{"compound": "FePtNi", "space_group": "C2", "system": "(001) surface, 10.6 Å film", "method": "hybrid DFT (HSE06)", "remark": "doubtful: it includes the strain energy of another functional's geometry", "γ_surf [J m-2]": 1.67}
{"compound": "rhombohedral AcSe2Tl", "space_group": "#166", "system": "(11-20) facet, 6.8 Å thin film", "method": "PET-MAD-S 1.6 (machine-learned potential)", "γ_surf [J m-2]": 0.72}
{"compound": "monoclinic Cl4HgIn2Pb", "space_group": "#12", "system": "(010) facet, 8.7 Å thin film", "method": "hybrid DFT (HSE06)", "γ_surf [J m-2]": 0.11}
{"compound": "tetragonal BaGa2Ni2", "space_group": "#139", "system": "(100) facet, 10.4 Å thin film", "method": "DFT (r2SCAN)", "γ_surf [J m-2]": 0.89}
{"compound": "hexagonal KSe2V", "space_group": "#194", "system": "(11-20) facet, 5.2 Å thin film", "method": "MACE-MPA-0+D3(BJ) (machine-learned potential)", "remark": "doubtful: the cells may differ in a second way, such as a distortion that only some of them made, so their differences needn't come from the stated change", "γ_surf [J m-2]": 0.63}
{"compound": "tetragonal ordered CdSn0.5Ge0.5As2", "space_group": "#82", "system": "(100) facet, 12.0 Å thin film", "method": "PET-OMAD-S (machine-learned potential)", "γ_surf [J m-2]": 0.56}
{"compound": "hexagonal AgCo3", "space_group": "#187", "system": "(11-20) facet, 6.4 Å thin film", "method": "hybrid DFT (HSE06)", "remark": "doubtful: it includes the strain energy of another functional's geometry", "γ_surf [J m-2]": 0.97}
{"compound": "trigonal Ca2Pd6Sn", "space_group": "#164", "system": "(0001) facet, 11.9 Å thin film", "method": "DFT (r2SCAN)", "γ_surf [J m-2]": 0.99}
{"compound": "trigonal CaMg2O8P2", "space_group": "#147", "system": "(10-11) facet, 7.7 Å thin film", "method": "AM05", "remark": "doubtful: it includes the strain energy of another functional's geometry", "γ_surf [J m-2]": 0.50}
{"compound": "ZrAuIn", "space_group": "F-43m", "system": "(110) surface, 6.8 Å film", "method": "r2SCAN+SOC", "remark": "doubtful: it includes the strain energy of another functional's geometry", "γ_surf [J m-2]": 1.77}
{"compound": "tetragonal In2Se5", "space_group": "#87", "system": "(100) facet, 3.6 Å thin film", "method": "PET-MAD-S 1.6 (machine-learned potential)", "γ_surf [J m-2]": 0.40}
{"compound": "tetragonal AlLiSe2", "space_group": "#122", "system": "(110) facet, 6.2 Å thin film", "method": "DFT (PBEsol)", "γ_surf [J m-2]": 0.55}